Calculated properties

Within r2SCAN, a Ga atom (bonded to 4 O; 3.80 Å from the defect) (the lower in shift of 2 such) at an O vacancy with one H 3.9 Å away (charge -1; as H on metal; the missing O was bonded to 4 Zn; the metals nearest to the vacant site are Zn at 1.6 Å, Zn at 1.8 Å, Zn at 1.9 Å, Zn at 2.1 Å and Zn at 2.9 Å) in non-crystalline Ga-Zn oxide of metal composition Ga:Zn = 1:2 (remark: not checked against measurements; a learned potential made the glass; it may ionize in a larger cell; metals trap two of the electrons, and in HSE06 such forms are almost never as stable as charge +1; without the cell's charged background, about 0.2 eV higher per unit of positive charge; with the core hole its sign may differ) is found to have a Ga 1s BE shift (initial state only) vs. mean Ga BE of the defect-free film of -0.78 eV and a change in the atom's initial-state Ga 1s binding energy on introducing the defect of -0.18 eV.

Within PBEsol ΔSCF on r2SCAN+rVV10 geometries, a C atom (in C2H8NSi; bonded to 3 H and C) of the adsorbed product of the step O-SiH2(NEt2)* → O-SiH2(NHEt)* + CH2=CH2 (earlier: SiH2(NEt2)2 binds at O-H and loses NEt2 as HNEt2) on amorphous SiO2 with 4.1 OH per nm² (coverage 0.69 per nm²) (remark: not checked against measurements; one small patch, and a learned potential made the glass; the surface is metastable, as it has a lower form; the product may have lower forms) is found to have a C 1s XPS binding-energy shift relative to C bonded to 3 H and C in gaseous bis(diethylamino)silane (BDEAS) of -0.12 eV.

the aqueous conversion of [Ce(C5HF6O2)(H2O)6]²⁺ (square antiprismatic, doublet, ligand bound by 2 carbonyl O) to [Ce(C5HF6O2)(H2O)7]²⁺ (capped square antiprismatic, doublet, ligand bound by 2 carbonyl O) (balanced by liquid water; ligand, in any protonation state: hexafluoroacetylacetonate) was studied in LC-ωPBE-D3(BJ)/SMD//B3LYP-D4 with no outer waters (remark: not checked against measurements), where its standard Gibbs energy change (ΔG°, 25 °C) equals 6.7 kJ mol⁻¹.

Within r2SCAN+rVV10, an N atom (in C6H18N3Ti; bonded to 2 C and Ti; one of 3 alike) of the adsorbed product of the step Si-H* + Ti(NMe2)4 → Si-Ti(NMe2)3* + HNMe2 on (2×1)-reconstructed Si₀.₅Ge₀.₅(100) with each dimer atom capped by a single H (areal coverage of 0.82 per square nanometer) (remark: one random arrangement of the alloy; the product may have lower forms) is found to have a d_min(N–C) of 1.44 Å, a largest bond length d(N–C) of 1.45 Å, a r(N-Ti) of 1.88 Å and a vertical position with respect to the top non-H surface atom prior to adsorption of 3.7 Å.

An O atom (bonded to 3 In and 1 Zn; 3.80 Å from the defect) at interstitial H (charge -1; as H on metal; nearest metals In at 1.9 Å, Zn at 2.0 Å, In at 2.2 Å, In at 3.0 Å and In at 3.4 Å) in non-crystalline In-Zn oxide of metal composition In:Zn = 1:1 was studied in r2SCAN (remark: such values missed their lab check; a learned potential made the glass; usually not the lowest form at this charge; includes a lasting rearrangement of the glass), where its oxygen-17 quadrupolar coupling C_Q equals 1.96 MHz and its EFG asymmetry parameter η equals 0.85.

The ligand transfer O* + MoF6 → O-MoF5* + F*, which hands F to a top Sn atom (originally bonded to 5 O) on clean SnO₂(110) (rutile) (1.29 nm² slab cell) was studied in RPBE//r2SCAN+rVV10 (remark: not checked against measurements; a higher saddle may lie on the way; sensitive to the slab's thickness; the saddle may be that of another motion), where its activation energy Ea, referenced to the adsorbed state equals -0.11 eV, its saddle-point energy relative to the separated reactants equals -0.09 eV, its activation energy of the reverse reaction equals 0.62 eV and its overall barrier (largest rise from any state to a later one) equals 0.01 eV.

Within r2SCAN ΔSCF, an O atom (neighbours Ga at 1.87 Å (which has 4 O), Ga at 1.87 Å (4 O), Zn at 1.97 Å (4 O); 2.53 Å from the defect) at an O vacancy (charge 0; the missing O was bonded to 2 Ga and 1 Zn; nearest metals Ga at 1.4 Å, Ga at 1.6 Å, Zn at 2.3 Å, Ga at 2.8 Å and Ga at 3.2 Å) in non-crystalline Ga-Zn oxide of metal composition Ga:Zn = 5:1 (remark: not checked against measurements; a learned potential made the glass) is found to have a ΔEB(O 1s) with respect to the pristine-film O average of 0.38 eV.

Within r2SCAN+rVV10, SiF4 adsorbed on bare β-Si3N4(0001) (coverage 0.67 per nm², reacted: split into SiF3 (on N and Si) and F (on Si), 1 Si-F bond opened) (remark: not checked against measurements; the surface is metastable, as it has a lower form; other products may be lower) is found to have a reaction energy for chemisorption from the gas, with reaction at the surface (negative = exothermic) of -4.08 eV.

Within r2SCAN, Ta on Al's site in InAl3As4 in P-43m (an ordered alloy) is found to have a d_min(Ta–As), q = +2 of 2.50 Å, an off-center distance of the Ta dopant, charge state +2 of 0.02 Å, a d_min(Ta–As), q = +1 of 2.53 Å, an off-center distance of the Ta dopant, charge state +1 of 0.01 Å, a d_min(Ta–As), q = 0 of 2.55 Å and an off-center distance of the Ta dopant, charge state 0 of 0.00 Å.

Within r2SCAN ΔSCF on HSE06 geometries, a Si atom (bonded to 3 N at 1.71 to 1.79 Å; 1.6 Å from the defect's centre; 4.4 Å into the amorphous Si3N4 from the interface at the Ga face (0001) of GaN) at an N vacancy (charge +1; 3.4 Å into the amorphous Si3N4 from the interface at the Ga face (0001) of GaN) in a stack of Si3N4 on the polar faces of GaN (remark: atoms' shifts narrowly missed their lab check; one small model of the interface; the frozen core made Si's shifts 12% too large in test molecules) is found to have a change in the same atom's Si 2p binding energy on introducing the defect of 0.05 eV.

An O atom (neighbours Ga at 1.85 Å (which has 2 O), Zn at 1.96 Å (4 O), Zn at 2.02 Å (4 O); 3.02 Å from the defect) at an O vacancy holding one H (charge 0; as H on metal; the missing O was bonded to 2 Ga and 1 Zn; nearest metals Zn at 1.7 Å, Ga at 2.1 Å, Ga at 2.5 Å, Ga at 3.0 Å and Ga at 3.2 Å) in amorphous Ga-Zn oxide (Ga:Zn = 2:1) was studied in LAK on r2SCAN geometries (remark: a learned potential made the glass; it may ionize in a larger cell; this form is never the stable one in HSE06), where its s-like net spin within the atom's PAW radius equals 0.009 electrons and its p spin population ρp inside the atom's PAW sphere equals 0.082 electrons.

Within ωB97X-D3(BJ), the product complex of the gas-phase abstraction Ni(tmeda)Cl2 + NH2 → Ni(CH3N(CH3)CH2CHN(CH3)CH3)Cl2 + NH3 (doublet; tmeda: tetramethylethylenediamine) (remark: spin-contaminated) is found to have an entropy with respect to the infinitely separated reactants (298 K, 1 bar) of -127.9 J/(mol K), a length of the additional Ni-N bond between the two reactants of 2.11 Å, a MBO(Ni–N) for the additional bond between reactants 1 and 2 of 0.40, a Hirshfeld charge of the first reactant fragment of -0.07 e and a Nα − Nβ on the first reactant fragment of 0.95.

Sc on Hf's site next to interstitial H in monoclinic HfO2 in P21/c (in its lowest form at each charge) was studied in HSEsol (remark: the pair may not be bound; not checked against measurements), where its minimum principal component of the elastic dipole tensor, charge state -2, Fermi level at the valence band maximum (positive for expansion) equals -1.1 eV, its middle eigenvalue of the elastic dipole tensor, charge state -2, EF at the valence band maximum (positive for lattice expansion) equals 4.5 eV and its most positive principal value of the elastic dipole tensor for charge state -2, Fermi level pinned at the VBM (positive for an expansive defect) equals 15.8 eV.

Ru(C₂H₆NO)(C₂H₇NO)(H₂O)₂²⁺ (aq) (octahedral, doublet, ligand bound by 1 alcohol O, 1 alcohol OH and 2 amine N, protonated at coordinated alcohol O; ligand, in any protonation state: ethanolamine) was studied in B3LYP-D4/C-PCM with no outer waters, where its bond distance d(O–H) for the H with the most positive atomic charge equals 0.971 Å, its zero-point vibrational energy equals 642.7 kJ mol⁻¹ and its ligancy of Ru equals 6.

the reaction WF6* → WF5* + F* on Si-terminated tetragonal WSi2(112) precovered with 14.5 Si per nm² (1.24 nm² cell) was studied in harmonic transition-state theory on r2SCAN+rVV10//rev-vdW-DF2 (remark: the same calculation in rev-vdW-DF2 missed its lab check on clean surfaces' barriers; an adsorbed state may be short-lived; the search may have missed a lower arrangement of the layer; the saddle is mainly another motion than the bond's breaking; may be too fast, as any rise to the separated fragments isn't counted), where its lg(k_fwd/s⁻¹) at 200 °C equals 13.0, its lg(k_fwd/s⁻¹) at 300 °C equals 12.8 and its lg(k_fwd/s⁻¹) at 400 °C equals 12.7.

The reaction AsH3(g) + Cl* → AsH2* + HCl(g) (exchange with a surface group; the molecule's H atom bonds to the surface group's Cl atom, and the rest of the molecule stays on the surface) at a surface Ga atom on otherwise clean GaAs(111)A-2×2 (co-adsorbed H on an adjacent As, slab supercell with 1.66 nm² surface area per side) was studied in RPBE//r2SCAN+rVV10 (remark: not checked against measurements), where its pre-reaction adsorption energy, negative when bound equals -0.04 eV, its energy of the separated products relative to the separated reactants equals 0.98 eV, its product-complex energy relative to the separated reactants (products adsorbed, not yet desorbed) equals 0.96 eV and its desorption energy of the gaseous product equals 0.02 eV.

Within ωB97M-V/SMD//B3LYP-D4, rupture of the silicon–oxygen bond of the low-k organosilicate model compound Si(CH₃)(OH)₂-OSi(OH)₃ by the H₂PO₄⁻ anion in an aqueous medium (3 additional explicit water molecules, 1 M etchant, associative mechanism) (remark: this method missed its lab check) is found to have an electronic part (gas phase) of the Gibbs activation barrier at 25 °C of 127.9 kJ mol⁻¹, a contribution of implicit solvation to the free energy of activation at 25 °C of -38.7 kJ mol⁻¹, a zero-point correction to the Gibbs free energy barrier at 25 °C of -9.0 kJ mol⁻¹, a ΔH_therm contribution to ΔG‡(25 °C) of -0.8 kJ mol⁻¹ and a −TΔ‡S (25 °C) of 2.5 kJ mol⁻¹.

Hg substituting for In (HgIn) in c-indium(III) oxide (6-fold O-coordinated In site, mean distance 2.19 Å, total magnetic moment 1 μB for q = 0 and 0 μB for q = -1) was studied in HSE06 (remark: the host also self-traps holes; such energies were too low in their lab check), where its photon energy of vertical emission on hole capture at charge -1, if radiative equals 0.78 eV and its Franck-Condon photoionization energy for hole release from charge 0 equals 2.44 eV.

Within r2SCAN on r2SCAN+rVV10 geometries, an O atom (bonded to H and C, and to Cu of the surface; donating an H bond to O) of intact adsorbed iPrOH on clean (111) surface of Cu₂O (areal coverage of 0.81 per square nanometer) (remark: another termination may be more stable; the surface is metastable, as it has a lower form; includes a rearrangement of the slab) is found to have an initial-state Bader charge of O (no core hole) of -1.20 e, an atoms-in-molecules (AIM) charge on O with the core vacancy present and its charge counted of -0.97 e and an extra electrons in the adsorbate's Bader volumes with the core hole relative to the ground state (overestimate of charge transfer) of 0.24.

Na substituting for Ta (NaTa) in tantalum nitride Ta₄N₅ in I4/m, no. 87 was studied in RPBE on r2SCAN geometries (remark: not checked against measurements), where its heat of solution of sodium (references: bulk Na and bulk Ta) equals 1.80 eV.

the reaction Al(N(CH3)2)* → Al* + N(CH3)2* on Al/Rh-terminated RhAl(110) precovered with 5.9 P per nm² (1.01 nm² cell) was studied in harmonic transition-state theory on optB88-vdW//rev-vdW-DF2 (remark: the same calculation in rev-vdW-DF2 missed its lab check on clean surfaces' barriers; the surface itself rearranges; the barrier may be too high, as the path starts above the reactants' lowest state), where its lg(k_fwd/s⁻¹) at 200 °C equals -2.2, its lg(k_fwd/s⁻¹) at 300 °C equals 0.5, its lg(k_fwd/s⁻¹) at 400 °C equals 2.5 and its log10(k_rev/s⁻¹) at 300 °C, per site at unit coverages equals 9.6.

Within r2SCAN+rVV10, a bilayer of WSSe (S-W-Se from the bottom) on WSSe (Se-W-S from the bottom) sliding from AbA BcB to AbA CaC stacking (εxx = εyy = +4%, atomic planes listed from the bottom, A/B/C for anions and a/b/c for cations) (remark: not checked against measurements) is found to have an E_barrier/A for interlayer sliding of 1.774 meV/Å^2, an interlayer shear strength of 462 MPa, a 2D elastic stiffness c11 (single layer) of 109.2 N/m and a 2D elastic stiffness c12 (single layer) of 23.8 N/m.

An H atom (neighbours Ga at 1.64 Å (which has 3 O), In at 1.93 Å (4 O); nearest O at 2.73 and 2.73 Å) at an O vacancy holding two H (charge +2; as one H on metal and a hydroxyl; the missing O was bonded to 1 In and 2 Ga; nearest metals Ga at 1.9 Å, In at 1.9 Å, Ga at 3.1 Å, Ga at 3.2 Å and Ga at 3.6 Å) in amorphous phase of In-Ga-Zn-O with 2:3:1 cation stoichiometry was studied in LAK on r2SCAN geometries (remark: such values missed their lab check, which had only other elements; a learned potential made the glass; includes a lasting rearrangement of the glass), where its NQCC C_Q for ²H equals 0.078 MHz and its EFG asymmetry parameter η equals 0.23.

Au interstitial in hydrogenated amorphous silicon carbonitride (a-SiCN:H, 39 at.% H) (in the 0 charge state, mean over the most stable site of each cell) was studied in r2SCAN (remark: the glass is a bond-switching model; charge or spin leaves the guest in some cells), where its electrons lost by Au according to Bader charge analysis equals -0.36 e and its total magnetic moment equals 1 Bohr magnetons.